Simulation summary

PBEsol predicts that trigonal ordered Ga₀.₅Al₀.₅P [P3m1] has a lattice constant a of 3.849 Å and a lattice constant c of 6.327 Å.

rev-vdW-DF2 gives Sb substituting for Te in 2H-WTe2 [P63/mmc] (1 in 16) a lattice constant a of 3.548 Å, a lattice constant c of 13.84 Å and a change in volume per atom of -1.267 %.